the AuAgCs2Cl6 (100) surface (I4/mmm, tetragonal) (3.6-Å-thick slab) was studied in HSE06, where its mean nearest-neighbour distance equals 2.560 Å, its extent of the slab's atomic coordinates along the surface normal equals 3.233 Å and its shortest interatomic distance equals 2.297 Å.

Within HSE06+D3, a free-standing 2D crystal of Zr2HfS6 (P-31m, trigonal) (number of layers: 3) is found to have a mean nearest-neighbour distance of 2.539 Å, a geometric thickness (center to center of the outermost atoms) of 14.99 Å and a mean interlayer distance of 6.057 Å.

Within r2SCAN, the Pt3RhRu4 (110) surface (P4mm, tetragonal) (3.8-Å-thick slab) is found to have a mean nearest-neighbour distance of 2.509 Å, an extent of the slab's atomic coordinates along the surface normal of 1.998 Å and a shortest interatomic distance of 2.391 Å.

Within PBEsol, a (0001) film of TaAlSi (about 11 Å thick, with Ga for the outermost Al) is found to have a mean nearest-neighbour distance of 2.611 Å, a geometric thickness (center to center of the outermost atoms) of 9.051 Å and a nearest-neighbour distance from a substitution site to the rest of the slab of 2.683 Å.